Calculated properties

* adsorbate-free TiN(100) versus a-Si$_3$N$_4$ with coverages of 4.3 NH$_2$ nm⁻² and 4.3 NH nm⁻², initial uptake of RuO4 after the inhibitor benzotriazole (100 Pa; a full layer wherever it stays), precursor partial pressure 10 Pa: transition-state theory on rev-vdW-DF2//r2SCAN+rVV10 (no better than guessing on published processes) (remark: this method missed its lab check on sticking probabilities; first steps on ideal surfaces, not a film's selectivity; one patch of a glass that a learned potential made; the slab has a lower form; this approach missed its lab check on selectivity; uptake on Si3N4 may be too low; uptake on TiN(100) is rough) orders of magnitude in uptake-rate ratio, TiN(100) over Si$_3$N$_4$, at 150 °C 3.1, orders of magnitude in uptake-rate ratio, TiN(100) over Si$_3$N$_4$, at 250 °C 2.2